First-principles data

According to MACE-MPA-0 (machine-learned potential), a V_Si^× center (site 2 of 3) in La3Sr3Si4 in C2, No. 5 (30-atom simulation cell, with respect to the elemental phases) has a defect formation energy of 2.0 eV.
According to rVV10, a V_Mo^× center (site 1 of 2) in Mo2TiSe6 in P3m1, No. 156 (36-atom simulation cell, with respect to the elemental phases) has a defect formation energy of 4.5 eV.
At the GGA-PBEsol level, a V_Pd^× center (9-fold site) in Bi2Pd2Sr in P-1, No. 2 (30-atom simulation cell, with respect to the elemental phases) shows a defect formation energy of 0.8 eV.
According to rVV10, a neutral S vacancy (site 1 of 2) in TiP2S6 in R3 (36-atom cell, from the pure elements) has a defect formation energy of 1.3 eV.
At the r²SCAN level, an As_Ga^× center (next to 4 Sb) in Al5Ga2As2Sb5 in R3m, No. 160 (42-atom simulation cell, with respect to the elemental phases) shows a defect formation energy of 1.8 eV.
According to rVV10, a neutral Zr-on-Se antisite (site 2 of 4) in Zr2TiS2Se4 in P3m1 (36-atom cell, from the pure elements) (remark: doubtful: a label or description may not fit the structure that was computed) has a defect formation energy of 2.2 eV.
According to r²SCAN, a V_Be^× center in CdBeSe2 in I-42d, No. 122 (32-atom simulation cell, with respect to the elemental phases) has a defect formation energy of 3.9 eV.
According to r²SCAN+rVV10, a V_Ni^× center in NiHf2Si2 in C2/m, No. 12 (30-atom simulation cell, with respect to the elemental phases) (remark: doubtful: it includes the strain energy of another functional's geometry) has a defect formation energy of 2.0 eV.
At the GGA-PBEsol level, a V_Fe^× center in NiPdFe in I4mm, No. 107 (27-atom simulation cell, with respect to the elemental phases) shows a defect formation energy of 1.9 eV.
At the WC level, a V_Zn^× center in Zn2TiHf in Fm-3m, No. 225 (32-atom simulation cell, with respect to the elemental phases) (remark: doubtful: it includes the strain energy of another functional's geometry) shows a defect formation energy of 2.1 eV.
At the TM level, a V_Zr^× center in TiZrSi2Se2 in P4mm, No. 99 (48-atom simulation cell, with respect to the elemental phases) (remark: doubtful: it includes the strain energy of another functional's geometry) shows a defect formation energy of 5.0 eV.
According to MACE-MPA-0 (machine-learned potential), a Hf_i^× center in HfBaAs2 in P63/mmc, No. 194 (32-atom simulation cell, with respect to the elemental phases) has a defect formation energy of 1.5 eV.